Computed values

[TASK] Al2CS (space group I-42d, No. 122): electron band mass = 0.31 m₀
[PBEsol+D3(BJ)] bismuth selenide (Bi2Se3) (space group P31c, No. 159), -1% biaxial strain in the (10-10) plane: electron band mass = 0.24 m₀; vs measured: unstrained Bi2Se3 (R-3m): electron mass = 0.16 m_e (density-of-states, from transport, extrapolated to band edge)
[DFT-r2SCAN] α-zinc pyrovanadate (space group C2/c, No. 15), at 3 GPa (remark: doubtful): electron band mass = 2.35 m₀
[r2SCAN+rVV10] CO2 (space group Pbcn): electron band mass = 0.71 m₀
[DFT-PBEsol] Al2Cu4InS4ScSe4 (space group C2, No. 5), +2% biaxial strain in the (100) plane, other dimensions held: electron band mass = 0.14 m₀
[SOGGA] Hg2PbTe4Zn (space group R3m, No. 160): electron band mass = 0.08 m₀
[r2SCAN+D3(BJ)] C8H4N2S2 (space group P21/c, No. 14), at 1.5 GPa (remark: doubtful): electron band mass = 4.03 m₀
[r2SCAN-L] In2SSe2 (space group R3m, No. 160): electron band mass = 0.24 m₀